compound & symmetry & case & method & result \\
\hline
Cu$_{3}$Ni$_{5}$ & I4/mmm & Mn-for-Cu substitution (Mn$_{\mathrm{Cu}}$) (next to 4 Cu and 8 Ni), with 16.7% manganese & GGA-PBE & lattice constant a 5.056 Å; lattice constant c 7.090 Å; mean distance from the doped site to its 12 nearest neighbours 2.519 Å; change in volume per atom 0.804 % \\
MgBrI & - & 2D sheet & GGA-PBEsol & lattice constant a 3.983 Å; height between the outermost atoms 3.163 Å \\